Calculations on Ta2RuCo2Ni3 (Amm2, No. 38) with GGA-PBEsol yield a net spin moment of 0.11 μB per atom.
With AM05, we obtain for BaSr2Pb2Nb4O15 (P3m1) (remark: doubtful: it includes the strain energy of another functional's geometry) an alloy formation enthalpy from the P3m1 parent compounds Ba3Pb2Nb4O15 and Sr3Pb2Nb4O15 of -2.267 meV atom⁻¹.